Simulation summary

We ran r2SCAN-D4//ωB97X-D3(BJ) on the gas-phase protolysis SiH2IOCH3 + CH3OH → SiH2(OCH3)2 + HI and found that its molar reaction enthalpy ΔrH at T = 298 K is -25.2 kJ mol⁻¹. When the reaction Sc(Me-amd)3* → Sc(CH3NC(CH3)NCH2)(Me-amd)2* + H* on Al/Sc-terminated Al3Sc(111) precovered with 2.0 Me-amd per nm² (2.03 nm² cell, Me-amd: N,N'-dimethylacetamidinate) is calculated with harmonic transition-state theory on RPBE//rev-vdW-DF2 (remark: the layer rearranges into a higher form than its reference, and a lower one may exist; any barrier to entering the layer is left out; may be too fast, as any rise to the separated fragments isn't counted), the log10(sr) at 300 °C, with sr the reactive sticking coefficient without blocking by the layer is -42.1. When an O atom (bonded to 2 Ga and 1 Zn; 3.01 Å from the defect) at an O vacancy holding one H (charge +1; as H on metal; the missing O was bonded to 1 In, 1 Ga and 2 Zn; nearest metals In at 2.0 Å, Zn at 2.1 Å, Zn at 2.3 Å, Ga at 2.5 Å and In at 3.6 Å) in amorphous multicomponent oxide with In, Ga and Zn cations in a mole ratio of 3:2:1 is calculated with r²SCAN (remark: such values missed their lab check; a learned potential made the glass; includes a lasting rearrangement of the glass), the oxygen-17 quadrupolar coupling C_Q is 6.00 MHz and the quadrupole asymmetry parameter η is 0.15. When polar orthorhombic (Pca21) ZrO2 with Y on 12.5% of the cation sites and compensating vacancies on 3.12% of the O sites (clamped to the polar phase's (001) plane at +2% biaxial strain, in its own lowest orientation, one quasi-random Zr28Y4O62 cell) is calculated with LDA (remark: not checked against measurements; a more distorted form of the stress-free polar phase is lower), the relative energy with respect to the ferroelectric Pca2_1 film is -15.4 meV per formula unit. We ran r2SCAN + transition-state theory on interstitial H in amorphous In-Zn oxide (In:Zn = 2:1) (168-atom sample no. 3) (remark: a learned potential made the glass; not checked against measurements) and found that its ratio of proton to deuteron diffusivity at 100 °C is 1.1, its ratio of proton to deuteron diffusivity at 200 °C is 1.1, its ratio of proton to deuteron diffusivity at 300 °C is 1.1 and its ratio of proton to deuteron diffusivity at 400 °C is 1.2. We ran HSE06 on a pair made of a Be substitutional on Si and a Mg substitutional on Si in 4H-SiC (4H polytype, charge 0, spin 1, on the hexagonal site of Si and the hexagonal site of Si, about C1 symmetry, nucleus: Mg with 4 C at 2.13 to 2.16 Å, part of the defect, 2.13 Å from the atom with the most spin) (remark: may be spin-contaminated; the isotropic part lacks core polarization) and found that its smallest-magnitude principal value of the ²⁵Mg hyperfine tensor is 10.7 MHz, its ²⁵Mg HFC principal component Aii (middle in magnitude) is 11.3 MHz and its magnesium-25 hyperfine interaction along the principal axis of strongest coupling is 12.9 MHz. When aqueous-phase scission of the aluminum–nitrogen bond in AlF₂(H₂O)-NHAl(OH)₂(H₂O) (a molecular model for AlN) by HCl (3 further explicit waters, etchant at 1 mol/L, its parts already together, a path on which the metal first binds the new group) is calculated with ωB97M-V/C-PCM//B3LYP-D4 (remark: this method missed its lab check; the change with temperature is unreliable; the metal has fewer neighbors than in many solids, so may react far more easily than its film; the metal may hold too few waters; ωB97M-V's barriers on metals are below measured ones; forms with a further bridge, which can be much lower, were left out), the base-10 logarithm of the per-bond Eyring rate in s⁻¹ at 80 °C and a pre-associated etchant concentration of 1 mol L⁻¹ is 2.6. We ran r2SCAN ΔSCF on HSE06 geometries on an O atom (bonded to 3 Al at 1.79 to 1.85 Å; 2.6 Å from the defect's centre; 3.0 Å into the amorphous Al2O3 from the interface) at an O vacancy (charge +2; 2.1 Å into the amorphous Al2O3 from the interface) in a stack of amorphous Al₂O₃ film on amorphous In₃GaZn₂O₈ (remark: atoms' shifts narrowly missed their lab check; one small model of the interface; includes a wider rearrangement of the stack; atoms move off their sites) and found that its O 1s core-electron binding energy shift (ΔCEBE), zeroed at the interior average of the amorphous Al₂O₃ film without the defect is 0.74 eV. When the aqueous cleavage of the Si-Ge bond of SiH2(GeH3)-GeH3 (a cluster model of SiGe) by OH⁻ (2 further explicit waters, etchant at 1 mol/L, associative path) is calculated with ωB97M-V/C-PCM//B3LYP-D4 (remark: this method missed its lab check; ωB97M-V's barriers for Ge and SiGe are far above those from measured etch rates), the Gibbs free energy of activation ΔG‡ at 25 °C for the greatest climb from the reactants or any previously reached minimum is 34.9 kJ mol⁻¹ and the log10 of the pseudo-first-order Eyring rate constant per bond in s⁻¹ at 25 °C and 1 mol/L etchant is 6.7. When a stack of 5 MoS₂ monolayers arranged as AbA BaB AcA CbC BcB (sites lettered from the bottom, anions in capitals) is calculated with rev-vdW-DF2 (remark: not checked against measurements; this method probably binds layers somewhat too strongly), the interlayer E_bind (per interface) is 22.72 meV/Å². We ran transition-state theory on r2SCAN+rVV10 with PBEsol's prefactor on an isolated Fe adatom on W(211) (remark: this method missed its lab check on barriers; the slab's magnetism may be an artefact) and found that its single-path hopping rate in the most favorable direction at 25 °C is 540 s⁻¹, its single-path hopping rate in the most favorable direction at 100 °C is 49000 s⁻¹, its single-path hopping rate in the most favorable direction at 250 °C is 8.4e+06 s⁻¹ and its single-path hopping rate in the most favorable direction at 400 °C is 1.5e+08 s⁻¹. We ran binary-encounter-Bethe (BEB) theory on Hartree-Fock orbitals with an ωB97M-V threshold on gaseous Si(SiMe3)F2 (name: difluoro(trimethylsilyl)silicon) (remark: this method missed its lab check) and found that its peak electron-impact TICS is 15.9 Å². When O-doped AlN (P63mc, 1.39% of N sites substituted, 6.7×10²⁰ cm⁻³) (periodic array of neutral dopants, at the undoped r2SCAN lattice, no spin-orbit coupling) is calculated with LAK on r2SCAN geometries (remark: not checked against measurements), the scattering potential of the dopant for conduction electrons (product of cell volume and r.m.s. matrix element, wave vector change 0.42 Å⁻¹, 0.50 eV from the band edge) is 270 eV Å³. We ran ωB97M-V/SMD//B3LYP-D4 on the reaction of Si(OH)₃-OH with H₃PO₄ in water that breaks the Si-O bond (1 further explicit water, etchant at 1 mol/L, associative path) (remark: this method missed its lab check) and found that its ΔE_elec of the reactant complex vs. separated reactants is -48.5 kJ mol⁻¹, its electronic energy change from the isolated reactants to the first TS (silicon–oxygen bond formation and hydrogen transfer) is -10.1 kJ mol⁻¹, its electronic energy of the first intermediate (adduct) relative to the separated reactants is -13.5 kJ mol⁻¹, its electronic energy of TS2 (H transfer) relative to the separated reactants is -7.7 kJ mol⁻¹, its electronic energy change on forming the second intermediate (an adduct) from the isolated reactants is -32.8 kJ mol⁻¹ and its electronic energy of TS3 (Si-O bond cleavage) relative to the separated reactants is -27.1 kJ mol⁻¹. When Zr on Sc's site in cubic Sc2O3 [Ia-3] (on the Sc site with 6 O neighbours at a mean 2.12 Å, net spin 0 μB at charge +1 and 1 μB at charge 0) is calculated with HISS (remark: one charge is never the lowest (negative U); this method missed its lab check), the charge-state transition level (1+/0) referenced to the VBM is 5.97 eV and the charge-state transition level (1+/0) under the CBM is 0.69 eV. When P63mc InN containing 2.0×10²¹ cm⁻³ of Te_N substitutional defects (6.25% of N sites) (periodic array of neutral dopants, at the undoped r2SCAN lattice, no spin-orbit coupling) is calculated with TASK on r2SCAN geometries (remark: the same calculation in HSE06 missed its lab check), the Fermi level position with respect to the valence band edge (EF − Ev) is 2.229 eV, the absorption-edge blueshift is 1.917 eV, the conduction-electron optical mass m_opt is 0.544 mₑ and the intraband plasma frequency is 2.25 eV. When a Zn atom (bonded to 4 O; 3.80 Å from the defect) at an O vacancy holding one H (charge +1; as H on metal; the missing O was bonded to 2 Ga and 1 Zn; nearest metals Ga at 1.9 Å, Ga at 2.0 Å, Zn at 2.6 Å, Zn at 3.0 Å and Zn at 3.4 Å) in non-crystalline Ga-Zn oxide of metal composition Ga:Zn = 1:5 is calculated with r²SCAN (remark: such values missed their lab check; a learned potential made the glass), the ⁶⁷Zn quadrupolar coupling constant C_Q is -7.9 MHz and the quadrupole asymmetry parameter η is 0.81. When an O atom (bonded to 2 Ga and 1 Zn; 2.85 Å from the defect) at an O vacancy (charge +2; the missing O was bonded to 3 Ga; nearest metals Ga at 2.2 Å, Ga at 2.5 Å, Ga at 2.6 Å, Ga at 3.1 Å and Zn at 3.1 Å) in non-crystalline Ga-Zn oxide of metal composition Ga:Zn = 5:1 is calculated with r²SCAN (remark: such values missed their lab check; a learned potential made the glass), the oxygen-17 quadrupolar coupling C_Q is 5.18 MHz and the quadrupole asymmetry parameter η is 0.57. When the Hf(CH₃O)Cl₃···CH₃OH precursor complex on the gas-phase protolysis pathway to Hf(CH₃O)₂Cl₂ + HCl (singlet) is calculated with PBE0-D3(BJ)//ωB97X-D3(BJ) (remark: not checked against measurements), the enthalpy change from the free reactants at 298 K is -75.7 kJ mol⁻¹. When a surface Zn atom (bonded to 4 O; 1.3 Å below the adsorbate-free surface's top heavy atom; one of 2 alike) beside the adsorbed product of the step O-H* + InCp → O-In* + CpH on hydroxylated (0001) slab of wurtzite ZnO (bridging OH: 5.6 nm⁻²) (coverage 0.92 per nm²) is calculated with PBEsol ΔSCF on r2SCAN+rVV10 geometries (remark: its lab check passed, but had no case like this; the slab has an unscreened polarization field; the slab's own field lowers the top's lines by roughly 0.2 eV against the substrate's; the product may have lower forms), the XPS chemical shift of Zn 2p3/2 from the substrate component is 0.32 eV. We ran optB86b-vdW on r2SCAN geometries on vacancy-mediated migration of Zr in Al1 C1 Ti2 [P6₃/mmc, #194] (on Al's site, paired with a vacancy of Al) (remark: not checked against measurements; an upper bound; activation energies built on it missed their lab check) and found that its barrier to migration parallel to the (001) plane is 0.85 eV and its highest saddle-point energy for solute jumps, relative to the most stable solute–vacancy pair is 0.52 eV. We ran RPBE on a threefold-coordinated Si atom with one dangling bond and three Si neighbours, near the interface between HfO₂ and Si(001) (0.6 Å into the Si from interface 1, the upper (001) face of Si against HfO2, total charge 0, reaction: Si-H + HF → Si-F + H2) (remark: one path at one site in one model; not checked against measurements) and found that its E(initial) w.r.t. isolated passivated site (q = 0) + gas-phase HF is 0.72 eV, its TS energy vs. isolated neutral passivated site + HF(g) is 1.82 eV, its final-state energy EFS measured from the neutral passivated site and gas-phase HF at infinite separation is 0.27 eV and its reaction energy from isolated reactants to isolated products is -0.56 eV. We ran ωB97M-V/SMD//B3LYP-D4 with 12 explicit outer waters on the reaction of [Mn(H₂O)₆]³⁺ with H₂PO₄⁻ in water to give [Mn(H₂PO₄)(H₂O)₅]²⁺ and H₂O (ligand, in any protonation state: phosphate) (remark: this method missed its lab check; the method's mean absolute error on like measurements is 2.5 log units) and found that its log stability constant (log₁₀ K) at 25 °C is 2.3 and its standard reaction free energy ΔG° at 25 °C is -13.3 kJ mol⁻¹. When an O atom (neighbours Ga at 1.87 Å (which has 4 O), In at 2.10 Å (5 O), In at 2.21 Å (6 O); 2.52 Å from the defect) at an O vacancy with one H 2.8 Å away (charge -1; as H on metal; the missing O was bonded to 2 In, 1 Ga and 1 Zn; the metals nearest to the vacant site are In at 1.5 Å, In at 2.1 Å, Zn at 2.2 Å, Ga at 2.2 Å and Ga at 3.4 Å) in amorphous multicomponent oxide with In, Ga and Zn cations in a mole ratio of 3:1:2 is calculated with r²SCAN (remark: not checked against measurements; a learned potential made the glass; metals trap two of the electrons, and in HSE06 such forms are almost never as stable as charge +1; without the cell's charged background, about 0.2 eV higher per unit of positive charge; with the core hole its sign may differ), the initial-state contribution to the O 1s binding energy shift from the average over O atoms in the defect-free film is 0.60 eV and the initial-state contribution to the O 1s binding energy shift, referenced to the same atom with no defect present is 0.30 eV. When Nb_3/ZrN(100) (clean surface) (lowest form found, unreacted with the surface) is calculated with RPBE (remark: the same calculation in r2SCAN+rVV10 missed its lab check), the Eb/n relative to isolated adatoms (positive = attractive) is 1.11 eV, the ΔE for detaching one adatom to infinite separation on the surface is 1.27 eV, the E/atom above the bulk metal is 1.86 eV and the average binding energy per atom of the supported cluster, free-atom reference (positive = bound) is 4.53 eV. We ran r2SCAN+rVV10 on the reaction GeH3C4H9(g) → GeH2C4H9* + H* (dissociative adsorption) at the two atoms of one dimer (bare Ge and bare Ge) on clean Ge(001)-(2×1) surface (2.56 nm² cell) (remark: not checked against measurements) and found that its adsorption energy before reaction (negative if bound) is -0.75 eV and its reaction energy from separated reactants to product is -1.97 eV. We ran r²SCAN on Hf on In's site near the interface of amorphous HfO2 on amorphous In2O3 (1.6 Å into the amorphous In2O3 from interface 1, at a site bonded to 6 O, Fermi level at the VBM of amorphous In2O3, against hcp Hf and tetragonal In) (remark: one site in one model; not checked against measurements) and found that its ΔEf, charge state +1 is -7.44 eV. We ran r2SCAN+rVV10 on the reaction Si-N + H2 → Si-H + H-N of one molecule with one Si-N bond in amorphous Hf2Si2O5N2 (at one 1.71 Å bond picked for a low transition state, with the attacked Si bonded to 2 O and 2 N, and the leaving N to 1 Si and 3 Hf at angles of 84°, 123° and 134° to the bond, at the transition state) (remark: a learned potential made the glass; other bonds change too; the attacked bond doesn't fully break; a higher saddle may lie on the way) and found that its separation between the Si under attack and the departing N is 1.78 angstrom, its r(Si_attacked–H_mol) for the molecule's attacking atom is 2.25 angstrom, its H(attacking)–H(transferred) distance is 1.73 angstrom and its internuclear distance r from the migrating H to the leaving-group N is 1.05 angstrom. When the breaking of the silicon-silicon bond in SiH₂(SiH₃)-SiH₃ (a molecular model of silicon) by the HF₂⁻ ion in water (6 further explicit waters, etchant at 1 mol/L, an alternative to the lowest path found, direct path with no adduct) is calculated with PBE0-D3(BJ)/SMD//B3LYP-D4 (remark: this method missed its lab check; rough, as a constrained structure stands in for a saddle), the Gibbs free energy of activation ΔG‡ at 25 °C for the greatest climb from the reactants or any previously reached minimum is 118.3 kJ mol⁻¹. We ran PBEsol on Mg diffusion along the coincidence interface of Cu(111) with N-terminated WC-type TaN(0001) (matched at 4:3 surface cells, rotated by 30°, TaN strained by -0.6% and -0.6%) (remark: the same calculation in r2SCAN missed its lab check; an idealized interface) and found that its excess energy of Mg on a substitutional site over the most favorable Mg configuration there is 0.00 eV and its relative stability of the Mg_Cu–V_Cu pair (energy above the most stable Mg state there) is 0.25 eV. We ran DD-PBE0 on HSE06 geometries on N on O's site next to Ti on Mg's site in MgO [Fm-3m] (charge 0, spin 1/2, about C4v symmetry, nucleus: O with 5 Mg at 2.09 to 2.14 Å and 1 Ti at 2.13 Å, 2.13 Å from the atom with the most spin, mean of 4 alike) and found that its a_iso(¹⁷O) is 0.81 MHz, its anisotropic ¹⁷O hyperfine coupling constant b (A∥ = a + 2b) is -3.58 MHz, its eQV_zz/h at the ¹⁷O nucleus is -0.61 MHz and its atomic spin population (Voronoi partitioning) is 0.027 electrons. When the polar Pca2₁ phase of ZrO₂ with 3.12 cat.% Be and compensating vacancies on 1.56% of O sites ((111) film at +2% biaxial strain, one quasi-random Zr31BeO63 cell, uniform polarization reversal through the tetragonal structure) is calculated with PBEsol (remark: the same calculation in r2SCAN+rVV10 missed its lab check; real films switch at far lower fields), the forward-switching intrinsic Ec, from the steepest gradient of the energy–polarization path is 11.8 MV/cm and the intrinsic coercive field from the maximum slope of the switching path, backward is 8.9 MV/cm.